First-principles data

Compound	Symmetry	Theory	Result
HgIr(PO4)2	C2/m	r2SCAN meta-GGA	magnitude of m_s(Ir) with SOC 0.35 μ_B; total m_s (with SOC) 0.79 μB per formula unit
V4MnIr5	P4/mmm	r2SCAN meta-GGA	magnitude of m_s(Mn) with SOC 3.79 μ_B; total m_s (with SOC) 2.97 μB per formula unit
Ba3SrIr2O9	No. 15	r2SCAN meta-GGA	magnitude of m_s(Ir) with SOC 0.20 μ_B
Na2IrH2F8	No. 12	r2SCAN meta-GGA	magnitude of m_s(Ir) with SOC 0.21 μ_B; total m_s (with SOC) 0.41 μB per formula unit